DFT results

DFT (r2SCAN) predicts that a neutral Al vacancy (next to 9 Al and 2 Ni) in RuNiAl12 (Amm2) (28-atom cell, from the pure elements) has a formation energy of 0.23 eV.
MACE-MPA-0 (machine-learned potential) predicts that Mg2YCu2Ge2 (R-3m) (remark: without LO-TO splitting) has a highest zone-center phonon frequency of 265 cm-1.
HSEsol gives the Rh3Zr3Hf2(100) surface (No. 71) (8.5 Å film) a density of states within about 0.2 eV of the Fermi level of 0.487 states/eV per atom.
DFT (r2SCAN) gives Zn2Mg2SiGeO8 (No. 8) (remark: doubtful) a hole mass (harmonic mean over directions) of 3.372 m_e.
M05-2X gives orthorhombic BaSi2 (No. 62) a calculated widest gap near the Fermi level of 3.108 eV and a calculated gap between filled and empty levels of 3.108 eV. When it is measured, the band gap is 1.3 eV.
DFT (r2SCAN) gives a neutral Al vacancy (site 3 of 3) in Ga5Al3As4Sb4 (Cm) (32-atom cell, from the pure elements) (remark: doubtful) a formation energy of 3.23 eV.
BEEF-vdW predicts that CuC4N2H4Cl2 (No. 12) has a largest spin moment on one atom of 0.524 μB.
HSE12 predicts that Cu substituting for Rh (Cu_Rh) in RhV7 (No. 229) (1 in 4) has a density of states within about 0.4 eV of the Fermi level of 0.860 states/eV per atom.
DFT (r2SCAN) predicts that a neutral Ba interstitial in Ba3Sc2O7 (I4/mmm) (24-atom cell, from the pure elements) has a formation energy of -2.70 eV.
r2SCAN+rVV10 gives V3W6Cr2 (C2/m) a density of states within about 0.4 eV of the Fermi level of 0.519 states/eV per atom.
HISS predicts that a (10-11) slab of Ru5Cr8 (about 8 Å thick, with Mo for the outermost Cr) has a calculated band gap of 0.00 eV.
MS-B86bl predicts that Sb substituting for Ge (Sb_Ge) in Ba4GeTeI2 (No. 10) (1 in 4) (remark: doubtful: it includes the strain energy of another functional's geometry) has a substitution energy of -1.31 eV.